First-principles data

Crystal & Symmetry & System & Method & Remark & Result \\
\hline
gas-phase ion-pair formation e⁻ + SiMe(OH) → SiMe⁺ + OH⁻ + e⁻ & - & - & r²SCAN-D4//ωB97X-D3(BJ) & not checked against measurements & reaction threshold energy from thermochemistry at 0 K 10.64 eV \\
gas-phase silylation reaction IrCl3 + SiH4 → Ir(SiH3)Cl2 + HCl & - & - & PBE0-D3(BJ)//ωB97X-D3(BJ) & not checked against measurements; strong spin-orbit coupling is left out & TS enthalpy at 298 K vs. separated reactants (triplet path, step 2 of 2) -61.4 kJ mol⁻¹ \\
the reaction RuO4(g) + 4 CO(g) → Ru(s) + 4 CO2(g) & - & - & RPBE//rev-vdW-DF2 & this method missed its lab check, putting depositions too far uphill & electronic energy change of the reaction, ΔE -8.78 eV; thermodynamic driving force as ΔG of reaction at 200 °C, each gas at 1 bar -7.51 eV; thermodynamic driving force as ΔG of reaction at 300 °C, each gas at 1 bar -7.30 eV; thermodynamic driving force as ΔG of reaction at 400 °C, each gas at 1 bar -7.09 eV \\
amorphous phase of InGaZnO$_4$ (3 K/ps quench) & - & In atom (neighbours O at 2.05, 2.10, 2.15, 2.17 and 2.37 Å; nearest metal Ga at 3.03 Å; 4.1 Å from the defect) at an O vacancy holding one H (charge 0; as H on metal; the missing O was bonded to 1 In, 1 Ga and 1 Zn; nearest metals Zn at 1.7 Å, In at 2.0 Å, Ga at 2.4 Å, Ga at 3.4 Å and Ga at 3.6 Å) & LAK on r²SCAN geometries & not checked against measurements; a learned potential made the glass; the isotropic part lacks core polarization; this form is never the stable one in HSE06 & A$_{iso}$(¹¹⁵In) 30.8 MHz; weakest principal hyperfine coupling to the indium-115 nucleus 30.2 MHz; principal hyperfine parameter A$_{ii}$ of ¹¹⁵In (second largest in magnitude) 30.4 MHz; ¹¹⁵In hyperfine coupling tensor principal component (largest in magnitude) 31.8 MHz \\
one Pt atom on suspended single-layer 1H-WSe$_2$ with a pair of neighbouring V_Se in the upper face & - & adsorbed from below & r²SCAN+rVV10 & this method missed its lab check & z − z$_{mid}$, with z$_{mid}$ the mid-plane of the sheet -2.80 Å \\
180° domain wall parallel to (21$\bar{3}$0) in ZnS (wurtzite, P6_3mc) & - & array of kinks spaced 2.5 cells apart on an IDB*, wall moves as the kinks move, -4% equibiaxial strain in the (0001) plane & r²SCAN+rVV10 & - & average length of the bonds formed by Zn within a ferroelectric domain 2.287 Å; average bond length of Zn at the domain wall 2.279 Å; mean Zn bond length at the transition state for domain-wall motion 2.274 Å \\
gaseous Ti(OtBu)3 & - & name: tris(tert-butoxo)titanium & ωB97M-V//ωB97X-D3(BJ) & - & contribution of titanium 3d atomic orbitals to the molecular orbital holding the excess electron in the relaxed anion 68 %; contribution of titanium 4s atomic orbitals to the molecular orbital holding the excess electron in the relaxed anion 27 %; root-mean-square radius of the excess electron's orbital at the optimized anion geometry 1.8 Å \\
the gas-phase dissociative ionization e⁻ + BH2(NEt2) → BH2⁺ + NEt2 + 2 e⁻ & - & - & PBE0-D3(BJ)//ωB97X-D3(BJ) & not checked against measurements & reaction threshold energy from thermochemistry at 0 K 13.87 eV \\
clean CoSi$_2$(111) with the surface stacking sequence Si/Co/Si & - & surface Co atom (bonded to 7 Si, and to C of the adsorbate; 0.5 Å below the adsorbate-free surface's top heavy atom) beside reacted CF2 (split into CF (on Co and Si) and F (on Si)), surface coverage 0.91 nm⁻² & RPBE ΔSCF on r²SCAN+rVV10 geometries & its lab check passed, but had no case like this; other products may be lower & cobalt 2p3/2 core-electron binding energy shift (ΔCEBE) from the same level in the substrate -0.23 eV \\
Br⁻ + Se channel in DEA to gaseous SeBr & - & - & PBE0-D3(BJ)//ωB97X-D3(BJ) & not checked against measurements & reaction threshold energy from thermochemistry at 0 K -0.82 eV \\
amorphous Si3N4 with 4.3 NH2 and 4.3 NH per nm² & - & reaction N-H* + MoO2Cl2 → N-MoO2Cl* + HCl at a full inhibitor layer of HCOOH (bound by HCOOH + NH2* → CHO2* + NH3; 4.3 per nm²), 1.16 nm² cell & rev-vdW-DF2//r²SCAN+rVV10 & not checked against measurements; its edge-sharing tetrahedra may be unusually reactive; one patch of a glass that a learned potential made; the separated products may be too high; the slab has a lower form & ΔE, separated reactants → separated products 0.05 eV \\
bare anatase TiO$_2$(101) slab & - & etch step Br2(g) → Br (on 1 O) + Br (on 1 Ti) (Br2 breaking its Br-Br bond), supercell cross-section 1.16 nm² & transition-state theory on rev-vdW-DF2//r²SCAN+rVV10 & not checked against measurements; a lower path may exist & log10 of the forward rate per vacant site (s⁻¹) from the gas at a reactant partial pressure of 1 Torr and 25 °C -9.6; log10 of the forward rate per vacant site (s⁻¹) from the gas at a reactant partial pressure of 1 Torr and 250 °C -4.5; log10 of the forward rate per vacant site (s⁻¹) from the gas at a reactant partial pressure of 1 Torr and 600 °C -1.7; log10 of the forward rate constant (s⁻¹) at 25 °C, starting from the adsorbed reactant -6.2; log10 of the forward rate constant (s⁻¹) at 250 °C, starting from the adsorbed reactant 1.8; log10 of the forward rate constant (s⁻¹) at 600 °C, starting from the adsorbed reactant 6.0 \\
aluminum nitride (AlN) & - & boron-for-aluminum substitution, charge 0, atom: N with 4 Al at 1.87 to 1.88 Å, 3.1 Å from the defect & HSE06 ΔSCF on r²SCAN geometries & such values missed their lab check & binding-energy shift of the N 1s photoemission peak from its position in the defect-free material -0.14 eV \\
Hf$_{0.5}$Zr$_{0.5}$O$_2$ with the monoclinic P21/c structure, La acceptors on 6.25% of the cation sublattice, O-site vacancies (1.56%) providing charge compensation & - & Hf$_{15}$Zr$_{15}$La$_2$O$_{63}$ SQS supercell, one configuration, matched to the polar phase's (001) plane at +2% biaxial strain, own lowest-energy orientation & r²SCAN+rVV10 & not checked against measurements & one third of the trace of the static dielectric tensor at fixed strain 19.8; low-frequency clamped dielectric constant normal to the film, long and twofold axes in-plane 23.0; one third of the trace of the optical dielectric tensor 4.68; minimum principal value of the static relative permittivity tensor at fixed strain 16.7; intermediate principal clamped static permittivity ε^S 19.6; largest principal static ε$_r$ at constant strain 23.1 \\
beta-silicon carbide & - & sodium-for-carbon substitution & r²SCAN with HSE06 band edges & an unsure finite-size correction; such peaks were too low in GaN & vertical emission energy for radiative electron capture by the +3 state 0.57 eV \\
gas-phase reaction [B(SiMe3)3]2 → 2 B(SiMe3)3 & - & - & ωB97M(2)//PBE0-D3(BJ) & not checked against measurements; a species has a lower, rearranged form; the dimer is a loose pair & heat of dissociation at 298 K 47.2 kJ mol⁻¹ \\
surface-bound Mo(HBr)NBr on (001)-oriented, Mo/N-terminated beta-phase Mo$_2$N & - & - & rev-vdW-DF2 & some starts fell apart, so it may be short-lived & shortest bond between an Mo atom of the adsorbate and an Mo atom of the surface 2.46 Å; minimum bond length from adsorbed-species bromine to surface molybdenum 2.67 Å; minimum bond length from adsorbed-species nitrogen to surface molybdenum 2.08 Å; longest Mo-Br bond length in the adsorbate 2.64 Å; Br–H bond length in the adsorbate 1.49 Å; Mo–N bond length in the adsorbate 1.80 Å \\
loss of one H atom from adsorbed CH$_2$NH$_2$ to the Co/Si-terminated CoSi(100) surface, leaving CHNH$_2$* and H* & - & - & rev-vdW-DF2 & the barrier may be too low, as DFT didn't follow the whole path & stretched C-H bond length in the TS geometry (bond breaking) 1.62 Å; rigid-slab imaginary frequency at the first-order saddle point, given as a positive number 590 cm^-1; net Bader charge of the adsorbate at the transition state 0.07 e; zero-point energy contribution to the forward activation barrier -0.19 eV \\
zinc-blende GeSi & F-43m & Ru on Si's site & DD-RSH-CAM & less sure for a partly filled d or f shell; a charge may not be stable & ε(0/-) − E$_v$ 0.96 eV; E$_c$ − ε(0/-) 0.05 eV \\
zinc oxide (ZnO) & - & oxygen self-interstitial, charge +1, spin 1/2, about C1 symmetry, nucleus: Zn with 4 O at 1.92 to 2.10 Å, 2.1 Å from the atom with the most spin & PBEsol on HSE06 geometries & the isotropic part lacks core polarization & isotropic part of the zinc-67 hyperfine coupling -7.54 MHz; ⁶⁷Zn anisotropic hyperfine constant b (A∥ = a + 2b) 3.29 MHz \\
GaN (wurtzite), Mg content 8.33% and Hf content 8.33% of cation sites & - & 0 GPa, Ga$_{40}$Mg$_4$Hf$_4$N$_{48}$ quasirandom supercell, single configuration & r²SCAN+rVV10 & - & mean Born effective charge of Ga, ⊥ c 2.66 e; average cc component of the Born effective charge tensor of Ga 2.79 e; mean Born effective charge of Mg, ⊥ c 1.87 e; average cc component of the Born effective charge tensor of Mg 2.08 e; mean Born effective charge of Hf, ⊥ c 3.50 e; average cc component of the Born effective charge tensor of Hf 4.02 e \\
the gas-phase reaction Ca(nacnac)2 → Ca(nacnac) + nacnac & - & nacnac: N,N'-dimethyl-2,4-pentanediiminato & a collision-limit estimate on PBE0-D3(BJ) & not checked against measurements & maximum possible log10 k∞ at 200 °C, k∞ in s⁻¹ -24.6; maximum possible log10 k∞ at 300 °C, k∞ in s⁻¹ -16.7; maximum possible log10 k∞ at 400 °C, k∞ in s⁻¹ -11.1 \\
one Bi atom on suspended single-layer 1H-WS$_2$ with a pair of neighbouring V_S in the upper face & - & - & HSE06+rVV10 on r²SCAN+rVV10 geometries & the same calculation in r2SCAN+rVV10 missed its lab check & E$_{ads}$ at the most favorable site, referenced to the isolated atom, positive for binding 3.26 eV; penetration transition-state energy vs. free atom 4.59 eV; energy of the most strongly bound site measured from the adatom state on the pristine sheet -2.94 eV; transition-state energy for passing through the sheet, relative to an adatom on the pristine sheet 4.91 eV \\
[Y(C$_6$H$_4$O$_2$)(H$_2$O)$_7$]⁺(aq) & - & capped square antiprismatic, singlet, ligand bound by 2 phenolic O; ligand, in any protonation state: catecholate & B3LYP-D4/C-PCM with no outer waters & - & highest harmonic vibrational frequency 3842 cm^-1 \\